Simulation summary

GaAs [F-43m], ordered alloy with Te on 1 of 8 As sites, neutral Ga8As7Te cell of symmetry F-43m, in tension along [111], other stresses relaxed; r2SCAN; volume change (at 15% tensile strain): 9.9 %; volume change (at 16.2% tensile strain): 11.0 %; volume change (at 17.5% tensile strain): 12.3 %